Calculated properties

Q: What does MEAM (force field) give for the (001) face of V-Pt compound VPt3 (space group P21/m) (slab thickness = 8.9 Å)?
A: The specific surface energy is 2.24 J m⁻².

Q: What does DFT (PBEsol) give for the (100) face of gallium arsenide GaAs (space group P42/mnm) (slab thickness = 6.9 Å)?
A: The specific surface energy is 0.45 J m⁻².
When GaAs (F-43m) is measured, the surface energy is 0.76 J/m² (single crystal, (110) face, double cantilever beam).

Task: estimate the r2SCAN meta-GGA result for the (10-10) surface of Zr2VFe3 (space group P63/mmc) (13.0 Å film) (remark: doubtful).
Answer: specific surface energy 2.25 J m⁻²

Task: estimate the GAM result for the (11-20) face of potassium palladium nickel hydride K2PdNiH6 (space group P-3m1) (slab thickness = 11.2 Å) (remark: doubtful: it includes the strain energy of another functional's geometry).
Answer: specific surface energy 0.32 J m⁻²

Task: estimate the PET-MAD-S 1.6 (machine-learned potential) result for the (100) surface of BaNiO2 (space group Cmcm) (14.1 Å film).
Answer: specific surface energy 1.35 J m⁻²

Task: estimate the DFT (PBEsol) result for the (010) face of Cu2GeO3 (space group Cc) (slab thickness = 10.6 Å).
Answer: specific surface energy 0.57 J m⁻²

Task: estimate the r2SCAN+D3(BJ)-ATM result for the (101) face of V-Cu compound VCu2 (space group I4/mmm) (slab thickness = 9.8 Å).
Answer: specific surface energy 2.57 J m⁻²

Task: estimate the rMS-RPBEl result for the (100) surface of CaPt2AlGe (space group P4/nmm) (4.1 Å film) (remark: doubtful: it includes the strain energy of another functional's geometry).
Answer: specific surface energy 1.04 J m⁻²

Task: estimate the DFT-LDA result for the (100) face of La-Ru-Sn compound LaRuSn3 (space group I4mm) (slab thickness = 9.5 Å) (remark: doubtful: it includes the strain energy of another functional's geometry).
Answer: specific surface energy 1.11 J m⁻²

Q: What does PET-OMAD-S (machine-learned potential) give for the (010) surface of RbAu2PSe4 (space group I222) (8.0 Å film)?
A: The specific surface energy is 0.09 J m⁻².

Q: What does HSE06 hybrid DFT give for the (001) face of Ta-Ru compound Ta2Ru (space group I4/mmm) (slab thickness = 19.3 Å) (remark: doubtful: it includes the strain energy of another functional's geometry)?
A: The specific surface energy is 4.12 J m⁻².

Q: What does HISS give for the (0001) surface of PdAu2Zn2 (space group R-3m) (9.5 Å film) (remark: doubtful: it includes the strain energy of another functional's geometry)?
A: The specific surface energy is 1.08 J m⁻².